Calculated properties

PBEsol + Kubo-Greenwood predicts that randomly placed Ga atoms on Al sites in cubic RuAl in #221 (c = 25.0/100 per lattice site, or 50% relative to Al sites only, static ions, directional average) has a residual electrical resistivity of 4.3 micro-ohm cm and a residual resistivity per unit defect concentration of 0.17 μΩ cm per % of sites.